Calculated properties

Si(100)-(2×1):Cl surface (one Cl per dimer atom) after substitution of F for Cl at 5.1 sites/nm², recoil ejection of SiF from the surface, surface-normal impulse toward the vacuum on all of SiF, linked to the slab by 3 Si–Si bonds, its Si located 1.93 Å below the uppermost atom, 1.18 nm² cell at 0 K; PBEsol on r2SCAN geometries (remark: the same calculation in r2SCAN missed its lab check on differences between elements' cohesive energies); E_removal (neutral SiF to infinite separation, unrelaxed) 6.16 eV